First-principles data

compound & case & theory & remark & result \\
\hline
interstitial O in amorphous In-Ga-Zn oxide (In:Ga:Zn = 1:4:1) & at a site where it rests at charge 0 as a peroxide ion, with O bonded to Ga at 1.96 Å, In at 2.28 Å, and O bonded to Ga at 1.97 Å, Ga at 2.11 Å & DD-PBE0 & a learned potential made the glass; not checked against measurements, and a related check on crystals missed; a single hole may be bound too weakly; one site in one model & E$_{CBM}$ - E(0/−1) 0.82 eV; E$_{CBM}$ - E(−1/−2) 2.19 eV; E(0/−1) - E$_{VBM}$ 3.19 eV; E(−1/−2) - E$_{VBM}$ 1.83 eV \\
silver atom replacing selenium in a free-standing 2H-WSe$_{2}$ monolayer & - & rev-vdW-DF2 & a lower bound, as the guest's own compounds aren't counted; not checked against measurements & neutral defect formation energy (W-rich, Ag from fcc Ag) 2.60 eV; neutral defect formation energy (Se-rich, Ag from fcc Ag) 3.34 eV \\